First-principles data

harmonic transition-state theory on r²SCAN+rVV10//rev-vdW-DF2 predicts that the SiH3N(CH3)2* → N(CH3)2* + SiH3* step on a mixed Ni/Si-terminated NiSi(111) slab carrying 1.9 co-adsorbed Cp per nm² (slab area 1.54 × 10⁻¹⁴ cm² per cell) (remark: the same calculation in rev-vdW-DF2 missed its lab check on clean surfaces' barriers; a lower path, on which other bonds change too, may exist; any barrier to entering the layer is left out; may be too fast, as any rise to the separated fragments isn't counted) has a decadic logarithm of the reactive sticking coefficient at 300 °C in the absence of blocking by the layer of -2.5.
harmonic transition-state theory on r²SCAN+rVV10//rev-vdW-DF2 predicts that the reaction Co(Me-amd)2* → Co(CH3NC(CH3)NCH2)(Me-amd)* + H* on Co/Si-terminated CoSi(100) precovered with 2.6 Me-amd per nm² (1.56 nm² cell, Me-amd: N,N'-dimethylacetamidinate) (remark: the same calculation in rev-vdW-DF2 missed its lab check on clean surfaces' barriers; the surface itself rearranges; the energy of spin polarization is rev-vdW-DF2's; the layer rearranges into a higher form than its reference, and a lower one may exist; any barrier to entering the layer is left out; the slab's lower magnetic state isn't used; may be too fast, as any rise to the separated fragments isn't counted; may be bound too weakly, as this method favours another spin) has a decadic logarithm of the reactive sticking coefficient at 300 °C in the absence of blocking by the layer of -7.4.
harmonic transition-state theory on optB88-vdW//rev-vdW-DF2 predicts that RuCl2(CO)3* dissociating into RuCl(CO)3* and Cl* on Ru/Si-terminated RuSi (CsCl type) (110) precovered with 16.5 Ru per square nanometre (slab area 0.97 × 10⁻¹⁴ cm² per cell) (remark: the same calculation in rev-vdW-DF2 missed its lab check on clean surfaces' barriers; the program warned about an electronic state; no saddle, as the path falls straight to the products; may be too fast, as any rise to the separated fragments isn't counted; further bonds break past the saddle) has a log10 of the reactive uptake coefficient per gas-surface collision at T = 300 °C of 0.0.
harmonic transition-state theory on rev-vdW-DF2 predicts that the reaction AlH(CH3)2* → AlH(CH3)* + CH3* on Al/Ni-terminated NiAl(110) precovered with 3.7 (Cp) per nm² (1.64 nm² cell) (remark: this method missed its lab check on clean surfaces' barriers; the barrier may be far too high, as the path may not begin at the reactant's lowest pose; any barrier to entering the layer is left out) has a decadic logarithm of the reactive sticking coefficient at 300 °C in the absence of blocking by the layer of -1.1.
harmonic transition-state theory on rev-vdW-DF2 predicts that the reaction Mo((CH3)3CN)2(N(CH3)2)2* → Mo((CH3)3CN)2(CH3NCH2)(N(CH3)2)* + H* on Mo(321) precovered with 1.8 (CH3)3CN per nm² (slab area 1.67 × 10⁻¹⁴ cm² per cell) (remark: this method missed its lab check on clean surfaces' barriers; may be too fast, as any rise to the separated fragments isn't counted) has a decadic logarithm of the reactive sticking coefficient at 300 °C in the absence of blocking by the layer of 0.0.
harmonic transition-state theory on optB88-vdW//rev-vdW-DF2 gives CH3OH* → CH3O* + H* on EtCp-precovered Ir(211) (1.6 EtCp/nm²) (slab area 1.82 × 10⁻¹⁴ cm² per cell) (remark: the same calculation in rev-vdW-DF2 missed its lab check on clean surfaces' barriers; any barrier to entering the layer is left out) a decadic logarithm of the reactive sticking coefficient at 300 °C in the absence of blocking by the layer of 0.0.
harmonic transition-state theory on RPBE//rev-vdW-DF2 predicts that hydrogen loss from adsorbed SiH3Cl (SiH3Cl* → SiH2Cl* + H*) on the Si-terminated C54-TiSi2(111) slab carrying 10.3 preadsorbed CH3/nm² (slab area 1.36 × 10⁻¹⁴ cm² per cell) (remark: the layer has a lower arrangement that the search missed; the surface itself rearranges; counts from the reactant's rearranged layer; the top may be too high, as its layer is in a higher form than the reactant's; may include a further rebuilding of the surface; the barrier may be too low, as DFT didn't follow the whole path) has a decadic logarithm of the reactive sticking coefficient at 300 °C in the absence of blocking by the layer of -32.3.
harmonic transition-state theory on optB88-vdW//rev-vdW-DF2 predicts that the reaction HCOOH* → HCO* + OH* on Ru(0001) precovered with 4.9 C2H5 per nm² (1.02 nm² cell) (remark: the same calculation in rev-vdW-DF2 missed its lab check on clean surfaces' barriers; the layer has a lower arrangement that the search missed; the search may have missed a lower arrangement of the layer; any barrier to entering the layer is left out) has a decadic logarithm of the reactive sticking coefficient at 300 °C in the absence of blocking by the layer of -0.6.
harmonic transition-state theory on rev-vdW-DF2 predicts that the reaction Rh(CH2CHCHCH2)(Cp)* → Rh(Cp)* + CH2CHCHCH2* on Rh(111) precovered with 12.7 H per nm² (slab area 1.57 × 10⁻¹⁴ cm² per cell) (remark: this method missed its lab check on clean surfaces' barriers; no saddle was found on the path; may be too fast, as any rise to the separated fragments isn't counted) has a decadic logarithm of the reactive sticking coefficient at 300 °C in the absence of blocking by the layer of -0.1.
harmonic transition-state theory on r²SCAN+rVV10//rev-vdW-DF2 gives the reaction IrCl(CO)3* → Ir(CO)3* + Cl* on Si-terminated IrSi(011) (axes b < a < c) precovered with 3.8 N(CH3)2 per nm² (slab area 1.57 × 10⁻¹⁴ cm² per cell) (remark: the same calculation in rev-vdW-DF2 missed its lab check on clean surfaces' barriers; any barrier to entering the layer is left out; may be too fast, as any rise to the separated fragments isn't counted) a decadic logarithm of the reactive sticking coefficient at 300 °C in the absence of blocking by the layer of 0.0.
harmonic transition-state theory on RPBE//rev-vdW-DF2 predicts that SiHCl3* → SiCl3* + H* on the Si-terminated TaSi2(10-12) surface with 3.9 N(CH3)2/nm² preadsorbed (slab area 1.53 × 10⁻¹⁴ cm² per cell) (remark: the barrier may be too low, as DFT didn't follow the whole path; may be too fast, as any rise to the separated fragments isn't counted) has a decadic logarithm of the reactive sticking coefficient at 300 °C in the absence of blocking by the layer of -21.2.
harmonic transition-state theory on rev-vdW-DF2 predicts that the reaction AlH3(N(CH3)3)* → AlH3* + N(CH3)3* on Al/Ir-terminated IrAl(110) precovered with 3.9 Al per nm² (1.02 nm² cell) (remark: this method missed its lab check on clean surfaces' barriers; the barrier may be far too high, as the path may not begin at the reactant's lowest pose; only an estimate, as no saddle converged; may be too fast, as any rise to the separated fragments isn't counted) has a log10 of the reactive uptake coefficient per gas-surface collision at T = 300 °C of 0.0.
harmonic transition-state theory on optB88-vdW//rev-vdW-DF2 gives SiH3N(CH3)2* → SiH2N(CH3)2* + H* on the Si-terminated NiSi2(111) surface with 7.8 CO/nm² preadsorbed (slab area 1.15 × 10⁻¹⁴ cm² per cell) (remark: the same calculation in rev-vdW-DF2 missed its lab check on clean surfaces' barriers; the layer has a lower arrangement that the search missed; the layer is metastable; any barrier to entering the layer is left out; may be too fast, as any rise to the separated fragments isn't counted) a decadic logarithm of the reactive sticking coefficient at 300 °C in the absence of blocking by the layer of -5.3.
harmonic transition-state theory on optB88-vdW//rev-vdW-DF2 predicts that the reaction HCl* → Cl* + H* on Ni-terminated δ-Ni2Si(100) (axes b < a < c) precovered with 3.8 SiCl per nm² (1.05 nm² cell) (remark: the same calculation in rev-vdW-DF2 missed its lab check on clean surfaces' barriers; any barrier to entering the layer is left out) has a decadic logarithm of the reactive sticking coefficient at 300 °C in the absence of blocking by the layer of 0.0.
harmonic transition-state theory on r²SCAN+rVV10//rev-vdW-DF2 gives the reaction Co(tmeda)Cl2* → Co(tmeda)Cl* + Cl* on Si-terminated CoSi2(111) precovered with 8.1 Cl per nm² (1.49 nm² cell, tmeda: tetramethylethylenediamine) (remark: the same calculation in rev-vdW-DF2 missed its lab check on clean surfaces' barriers; the barrier may be far too high, as the path may not begin at the reactant's lowest pose; the surface itself rearranges; only an estimate, as no saddle converged; may be too fast, as any rise to the separated fragments isn't counted) a decadic logarithm of the reactive sticking coefficient at 300 °C in the absence of blocking by the layer of -17.1.
harmonic transition-state theory on rev-vdW-DF2 gives WCl5* → WCl4* + Cl* on H-precovered, Si-terminated tetragonal WSi2(112) (7.2 H/nm²) (slab area 1.24 × 10⁻¹⁴ cm² per cell) (remark: this method missed its lab check on clean surfaces' barriers; the surface itself rearranges; the layer rearranges into a higher form than its reference, and a lower one may exist; may be too fast, as any rise to the separated fragments isn't counted) a decadic logarithm of the reactive sticking coefficient at 300 °C in the absence of blocking by the layer of 0.0.